{"formula": "CoMo3", "sg": "Immm", "case": "+1% [001] uniaxial strain, lateral dimensions fixed", "xc": "HISS", "N(E) within ~0.2 eV of E_F [states/eV per atom]": 0.481, "spin polarisation near the Fermi level [%]": -0.04, "highest spin moment of any atom [μB]": 2.099}
{"formula": "Ni2In", "sg": "Fd-3m", "xc": "GGA-PBEsol", "N(E) within ~0.2 eV of E_F [states/eV per atom]": 1.296, "Hill shear modulus [GPa]": 37.00, "Hill-averaged Young's modulus [GPa]": 103.0, "elastic tensor component C11 [GPa]": 201.9, "elastic tensor component C12 [GPa]": 137.2, "elastic tensor component C44 [GPa]": 40.46}
{"formula": "Ta3WMo2", "sg": "P4/mmm", "xc": "LDA", "N(E) within ~0.2 eV of E_F [states/eV per atom]": 0.607}
{"formula": "Ti4C2AsP", "sg": "P-6m2", "xc": "r²SCAN-L", "N(E) within ~0.2 eV of E_F [states/eV per atom]": 0.647}
{"formula": "Tl4As3Bi", "sg": "P-43m", "xc": "GAM", "N(E) within ~0.2 eV of E_F [states/eV per atom]": 0.216, "Hill shear modulus [GPa]": 12.00, "Hill-averaged Young's modulus [GPa]": 31.09, "elastic tensor component C11 [GPa]": 36.09, "elastic tensor component C12 [GPa]": 19.94, "elastic tensor component C44 [GPa]": 15.66}
{"formula": "Hf2V2CN3", "sg": "Cmmm", "xc": "optPBE-vdW", "N(E) within ~0.2 eV of E_F [states/eV per atom]": 0.559}
{"formula": "Hf2NbC3", "sg": "P-3m1", "xc": "r²SCAN", "N(E) within ~0.2 eV of E_F [states/eV per atom]": 0.247}
{"formula": "Mg2RuIn", "sg": "P6_3/mmc", "xc": "GGA-PBEsol", "N(E) within ~0.2 eV of E_F [states/eV per atom]": 0.535, "Hill shear modulus [GPa]": 31.12, "Hill-averaged Young's modulus [GPa]": 83.28, "elastic tensor component C11 [GPa]": 150.3, "elastic tensor component C12 [GPa]": 104.6, "elastic tensor component C13 [GPa]": 34.33}
{"formula": "CsAgF5", "sg": "C2/m", "xc": "r²SCAN+D3(BJ)", "N(E) within ~0.2 eV of E_F [states/eV per atom]": 0.074}
{"formula": "Ba2Cd3Ag", "sg": "R-3m", "xc": "r²SCAN", "N(E) within ~0.2 eV of E_F [states/eV per atom]": 0.822, "free-carrier plasma energy averaged over all directions [eV]": 4.151, "intraband plasma frequency ω_p (E ∥ ab) [eV]": 4.315, "Drude plasma energy ħω_p along the c axis [eV]": 3.802, "bulk resistivity × MFP, directional mean [10⁻¹⁶ Ω m²]": 14.11, "(ρλ)_ab [10⁻¹⁶ Ω m²]": 12.78}
{"formula": "AuCd2Ga", "sg": "R3m", "xc": "AM05", "N(E) within ~0.2 eV of E_F [states/eV per atom]": 0.339, "⟨v_F⟩ [10⁵ m/s]": 10.58}
{"formula": "GaAlNSb", "sg": "P-4m2", "xc": "optB88-vdW", "N(E) within ~0.2 eV of E_F [states/eV per atom]": 0.336}
{"formula": "Co3GeAl2", "sg": "P4/mmm", "xc": "LDA", "N(E) within ~0.2 eV of E_F [states/eV per atom]": 0.811, "highest spin moment of any atom [μB]": 0.000}
{"formula": "SrMgSi", "sg": "P42/mmc", "xc": "HLE17", "N(E) within ~0.2 eV of E_F [states/eV per atom]": 0.132}
{"formula": "AuAlS2", "sg": "I4/mcm", "case": "in the unit cell of InAlS2", "xc": "LAK", "N(E) within ~0.2 eV of E_F [states/eV per atom]": 0.136}
{"formula": "Mo6AlGe", "sg": "Pm-3", "xc": "GGA-PBEsol", "N(E) within ~0.2 eV of E_F [states/eV per atom]": 0.484}
{"formula": "Ti2Co3Al", "sg": "P4/mmm", "xc": "AM05", "N(E) within ~0.2 eV of E_F [states/eV per atom]": 0.890, "spin polarisation near the Fermi level [%]": 20.57, "highest spin moment of any atom [μB]": 0.793}
{"formula": "WRu2Ni", "sg": "P4/mmm", "case": "-2% [001] uniaxial strain", "xc": "GGA-PBEsol", "N(E) within ~0.2 eV of E_F [states/eV per atom]": 0.577, "⟨v_F⟩ [10⁵ m/s]": 4.646, "ΔE vs. the undeformed cell [meV per atom]": 4.047, "stress along the uniaxial loading direction (positive for tension) [GPa]": -4.887}
{"formula": "Au3Ag", "sg": "Pmm2", "xc": "GGA-PBEsol", "N(E) within ~0.2 eV of E_F [states/eV per atom]": 0.336, "⟨v_F⟩ [10⁵ m/s]": 9.986}
{"formula": "SnHg4Se2Te3", "sg": "Cm", "xc": "AM05", "N(E) within ~0.2 eV of E_F [states/eV per atom]": 0.186}
{"formula": "MnNbAl", "sg": "P6_3/mmc", "xc": "TM", "remark": "doubtful", "N(E) within ~0.2 eV of E_F [states/eV per atom]": 0.709}
{"formula": "Ga3AlN3As", "sg": "Pm", "case": "under biaxial strain of +2.4% in the (001) plane, other dimensions fixed", "xc": "mBEEF", "N(E) within ~0.2 eV of E_F [states/eV per atom]": 0.038}
{"formula": "YScSn2", "sg": "Amm2", "xc": "MS-B86bl", "N(E) within ~0.2 eV of E_F [states/eV per atom]": 0.559, "⟨v_F⟩ [10⁵ m/s]": 4.524}
{"formula": "MoPAs", "sg": "Cmc2_1", "case": "under biaxial strain of -2.25% in the (001) plane, other dimensions fixed", "xc": "LDA", "N(E) within ~0.2 eV of E_F [states/eV per atom]": 0.156, "ΔE vs. the undeformed cell [meV per atom]": 22.88, "mean in-plane normal stress in the tension-positive convention [GPa]": -11.13}
{"formula": "Zr3CuAl3Ge2", "sg": "P-62m", "xc": "optB88-vdW", "remark": "doubtful: the average over energy may be far from the value at the Fermi level itself, and can even change the other way", "N(E) within ~0.2 eV of E_F [states/eV per atom]": 0.322}
{"formula": "Ti3Ru", "sg": "Immm", "xc": "r²SCAN", "N(E) within ~0.2 eV of E_F [states/eV per atom]": 1.006, "⟨v_F⟩ [10⁵ m/s]": 2.735}
{"formula": "AlPdGa", "sg": "P-6m2", "xc": "r²SCAN", "N(E) within ~0.2 eV of E_F [states/eV per atom]": 0.322, "⟨v_F⟩ [10⁵ m/s]": 7.206, "free-carrier plasma energy averaged over all directions [eV]": 5.896, "intraband plasma frequency ω_p (E ∥ ab) [eV]": 5.885, "Drude plasma energy ħω_p along the c axis [eV]": 5.919, "bulk resistivity × MFP, directional mean [10⁻¹⁶ Ω m²]": 12.03}
{"formula": "L12 TaIr3", "case": "at 2 gigapascals", "xc": "r²SCAN", "N(E) within ~0.2 eV of E_F [states/eV per atom]": 0.307, "⟨v_F⟩ [10⁵ m/s]": 6.744}
{"formula": "YOs2Al2B", "sg": "P4/mmm", "xc": "r²SCAN", "N(E) within ~0.2 eV of E_F [states/eV per atom]": 0.354, "Hill shear modulus [GPa]": 105.6, "Hill-averaged Young's modulus [GPa]": 263.1, "elastic tensor component C11 [GPa]": 422.9, "elastic tensor component C12 [GPa]": 98.98, "elastic tensor component C13 [GPa]": 64.67}
{"formula": "MgNb2Ni3", "sg": "P4/mmm", "xc": "GGA-PBEsol", "N(E) within ~0.2 eV of E_F [states/eV per atom]": 0.697, "Hill shear modulus [GPa]": 60.58, "Hill-averaged Young's modulus [GPa]": 161.0, "elastic tensor component C11 [GPa]": 237.7, "elastic tensor component C12 [GPa]": 112.6, "elastic tensor component C13 [GPa]": 121.3}
{"formula": "YTi2InC", "sg": "P4/mmm", "xc": "HISS+SOC", "N(E) within ~0.2 eV of E_F [states/eV per atom]": 0.547}
{"formula": "Pt2AgZn", "sg": "P4/mmm", "xc": "AM05", "N(E) within ~0.2 eV of E_F [states/eV per atom]": 0.330}